Computed values

Au5Sn in R32 was studied in r2SCAN meta-GGA, where its highest phonon frequency ω_max equals 133 cm-1, its average phonon frequency equals 72 cm-1, its Debye characteristic temperature from the first moment of the phonon spectrum equals 138 K, its widest gap in the phonon density of states equals 0 cm-1, its zero-point energy (ZPE) equals 13.3 meV per atom and its specific heat capacity at constant volume c_V (T = 298 K) equals 0.134 kJ/(kg K). barite (BaSO4) was studied in r2SCAN meta-GGA, where its highest phonon frequency ω_max equals 1236 cm-1, its highest longitudinal-optic mode frequency at the Brillouin zone centre equals 1236 cm-1, its average phonon frequency equals 457 cm-1, its Debye characteristic temperature from the first moment of the phonon spectrum equals 877 K, its widest gap in the phonon density of states equals 338 cm-1 and its zero-point energy (ZPE) equals 85.0 meV per atom.